First-principles data

UGa3 (Pm-3m), neutral B interstitial, 32-atom cell, U-rich by r2SCAN (remark: doubtful: it includes the strain energy of another functional's geometry) -> defect formation enthalpy ΔHf 1.64 eV
Ga4Al3As7 (C2), neutral As vacancy (site 4 of 4), 56-atom cell, from the pure elements by PET-OMat-S+D3(BJ) (machine-learned potential) -> defect formation enthalpy ΔHf 3.34 eV